Computed values

baddeleyite (zirconium(IV) oxide), point defect Tc_Zr, charge +1, spin 1, about C1 symmetry, nucleus: Tc with 7 O at 1.92 to 2.17 Å, part of the defect and with the most spin; hybrid DFT (HSE06) (remark: not checked against measurements); ⁹⁹Tc nuclear quadrupole coupling constant (NQCC), eQV_zz/h: -28.0 MHz; electric field gradient asymmetry parameter: 0.55
alpha-aluminum(III) oxide in R-3c, point defect Tc_Al, charge -1, spin 1/2, about C3 symmetry, nucleus: Tc with 6 O at 2.07 to 2.10 Å, part of the defect and with the most spin; hybrid DFT (HSE06) (remark: not checked against measurements); ⁹⁹Tc nuclear quadrupole coupling constant (NQCC), eQV_zz/h: -48.1 MHz; electric field gradient asymmetry parameter: 0.00
monoclinic hafnium(IV) oxide in P2$_{1}$/c, Tc-for-Hf substitution, charge -1, spin 1, about C1 symmetry, nucleus: Tc with 6 O at 2.00 to 2.23 Å, part of the defect and with the most spin; hybrid DFT (HSE06) (remark: not checked against measurements); ⁹⁹Tc nuclear quadrupole coupling constant (NQCC), eQV_zz/h: -56.4 MHz; electric field gradient asymmetry parameter: 0.43